Calculated properties

S2 Sb1 (Pa$\bar{3}$) by rev-vdW-DF2 => formation energy from the elements -0.10 eV/atom
Pb3 Se2 Te2 Zn1 (Cmmm) by M06-HF (remark: doubtful: the step to a band edge, which was taken from another method's bands, may not hold here) => computed direct gap E$_g$,dir 5.688 eV
Ag1 Au1 Cu4 Y6 (I4/mmm) by HSE06 hybrid DFT => mean density of states in a window of roughly ±0.4 eV centred on E$_F$ 0.529 states/eV per atom
ordered Hg$_{0.5}$Zn$_{0.5}$S (P6$_3$mc), with the lattice vectors of HgZnSe$_2$ by Stillinger-Weber (force field) => lowest optical-branch frequency at the BZ center (negative for an imaginary mode) 41.30 cm-1